Computed values

| Crystal | Space group | Method | Lowest optical phonon at the zone centre (negative if imaginary) [cm⁻¹] |
|---|---|---|---|
| ZrSnS3Se | Pmn21 | PET-OMat-S+D3(BJ) (machine-learned potential) | 26.35 |